DFT results

r2SCAN on HSE06 geometries run on HfO2 [Pca21], N on O's site next to Sr on Hf's site, charge 0, spin 1/2, on the O site with 3 Hf at a mean 2.10 Å, about C1 symmetry, nucleus: Hf with 6 O at 1.99 to 2.25 Å and 1 N at 2.16 Å, 2.16 Å from the atom with the most spin (remark: the electron may be partly the host's own; the isotropic part lacks core polarization) finished: Hf-177 isotropic HFCC = -16.4 MHz, ¹⁷⁷Hf dipolar HFC A_dip (A∥ = A_iso + 2A_dip) = -0.46 MHz